VTi₅C₃ in #65, neutral Ti monovacancy (v_Ti) (site 3 of 4), 36-atom cell, from the pure elements / DFT (LDA) (remark: doubtful: it includes the strain energy of another functional's geometry) / energy of formation: 5.28 eV
PdHf₆As₂ in #157, neutral native Hf interstitial (Hfᵢ), 27-atom cell, from the pure elements / DFT (PBEsol) / energy of formation: 3.77 eV
CuRbCl₃ in #15, neutral Li in an interstitial position (Liᵢ), 40-atom cell, from the pure elements / DFT (r2SCAN) (remark: doubtful: the cell, or its vacuum, may be too small for this result) / energy of formation: -2.79 eV
PtLa₆Se₃S₂ in #2, neutral Pt on the La site (Pt_La) (next to 2 Pt, 1 S and 3 Se), 36-atom cell, from the pure elements / hybrid DFT (HSE06) (remark: doubtful: it includes the strain energy of another functional's geometry) / energy of formation: 2.34 eV
Y6ScGaN8 in P2/m, neutral Y vacancy (site 3 of 4), 32-atom cell, from the pure elements / hybrid DFT (HSE06) (remark: doubtful: it includes the strain energy of another functional's geometry) / energy of formation: 10.23 eV
AgAlSnSe4 in Imma, neutral Al-on-Ag antisite, 28-atom cell, from the pure elements / PET-OMAD-S (machine-learned potential) / energy of formation: -1.16 eV
LaK₂O₆I in #225, neutral O monovacancy (V_O), 40-atom cell, from the pure elements / DFT (PBEsol) / energy of formation: 2.32 eV
Y3PtAu2In3 in P31m, neutral H interstitial, 27-atom cell, from the pure elements / DFT (LDA) (remark: doubtful: it includes the strain energy of another functional's geometry) / energy of formation: -0.71 eV
Ga₄AgIr₃La₂ in #115, neutral native Ir interstitial (Irᵢ), 30-atom cell, from the pure elements / SevenNet-l3i5 (machine-learned potential) / energy of formation: 0.83 eV
Zn₅NiTi₂ in #139, neutral Ni on the Ti site (Ni_Ti), 32-atom cell, from the pure elements / PET-OMat-S (machine-learned potential) / energy of formation: 0.46 eV
Ni₃Mo in #223, neutral Ni monovacancy (V_Ni), 32-atom cell, Ni-rich / DFT (PBEsol) / energy of formation: 1.57 eV
C14 Laves phase Mg₂Ba, neutral Mg monovacancy (V_Mg) (12-fold site), 36-atom cell, Ba-rich / PET-OMat-S (machine-learned potential) / energy of formation: 0.54 eV
Ta₂NbV₂C₅ in #160, neutral vanadium monovacancy (v_V) (site 1 of 2), 40-atom cell, from the pure elements / PET-OMAD-S (machine-learned potential) / energy of formation: 4.98 eV
Al₂InSb₃ in #6, neutral In monovacancy (V_In) (site 2 of 2), 24-atom cell, from the pure elements / hybrid DFT (HSE06) (remark: doubtful: it includes the strain energy of another functional's geometry) / energy of formation: 3.20 eV
KYIn2Cl6 in R3, neutral In vacancy (site 2 of 2), 30-atom cell, from the pure elements / SevenNet-0 (machine-learned potential) / energy of formation: 0.42 eV
Al₂GaIn₃Sb₆ in #3, neutral Sb monovacancy (V_Sb) (next to 1 Al, 1 Ga and 2 In), 24-atom cell, from the pure elements / TM (remark: doubtful: it includes the strain energy of another functional's geometry) / energy of formation: 2.46 eV
SnSc₂Mg in #123, neutral Sc on the Sn site (Sc_Sn), 32-atom cell, from the pure elements / hybrid DFT (HSE06) (remark: doubtful: it includes the strain energy of another functional's geometry) / energy of formation: 2.52 eV
Au₂Mg₂Ba in #139, neutral Mg monovacancy (V_Mg), 25-atom cell, from the pure elements / DFT (PBEsol) / energy of formation: 1.22 eV
Mn₅BGe₃ in #193, neutral H in an interstitial position (Hᵢ), 36-atom cell, from the pure elements / DFT (r2SCAN) / energy of formation: 0.98 eV
AuSr₄N₂I in #166, neutral Sr monovacancy (V_Sr) (site 2 of 2), 32-atom cell, from the pure elements / DFT (PBEsol) / energy of formation: 4.25 eV
Ni2Se3S, neutral Ni-on-Se antisite (site 3 of 3) in a sheet, 36-atom cell, from the pure elements / DFT (PBEsol) / energy of formation: 1.60 eV
Nb13Rh3 in Amm2, neutral Rh-on-Nb antisite (site 1 of 7), 32-atom cell, Nb-rich / r²SCAN+D3(BJ)-ATM (remark: doubtful: it includes the strain energy of another functional's geometry) / energy of formation: 0.61 eV
Al₃RhMg₂ in #194, neutral Mg on the Rh site (Mg_Rh), 36-atom cell, from the pure elements / DFT (PBEsol) / energy of formation: 2.83 eV
Al₃GaP₂As₂ in #38, neutral P on the Ga site (P_Ga), 32-atom cell, from the pure elements / PET-OMat-S (machine-learned potential) / energy of formation: 2.28 eV
WZn₂MgO₆ in #146, neutral O monovacancy (V_O) (4-fold site), 40-atom cell, from the pure elements / DFT (PBEsol) / energy of formation: 4.60 eV
Sc3ZrPd12 in P4/mmm, neutral Zr-on-Pd antisite (site 2 of 5), 32-atom cell, from the pure elements / r²SCAN+SOC (remark: doubtful: it includes the strain energy of another functional's geometry) / energy of formation: 1.86 eV
CuNi5Te8 in I-4m2, neutral Ni vacancy (4-fold site), 28-atom cell, from the pure elements / SevenNet-0 (machine-learned potential) / energy of formation: -0.02 eV
CuPd₆Pt in #123, neutral Cu on the Pt site (Cu_Pt), 32-atom cell, from the pure elements / MS-B86bl (remark: doubtful: it includes the strain energy of another functional's geometry) / energy of formation: -0.23 eV
Y₅La₃S₈ in #166, neutral S monovacancy (V_S) (next to 2 La and 4 Y), 32-atom cell, from the pure elements / DFT (PBEsol) / energy of formation: 4.39 eV
Ga5AlP2Sb4 in P1, neutral Ga vacancy (site 2 of 3), 24-atom cell, from the pure elements / DFT (PBEsol) / energy of formation: 2.48 eV
Zn4SSe3 in P-43m, neutral Zn interstitial, 32-atom cell, from the pure elements / DFT (LDA) (remark: doubtful: it includes the strain energy of another functional's geometry) / energy of formation: 3.13 eV
Si3CGe2 in C2221, neutral C-on-Si antisite (next to 1 C), 24-atom cell, from the pure elements / MACE-MPA-0 (machine-learned potential) / energy of formation: 1.96 eV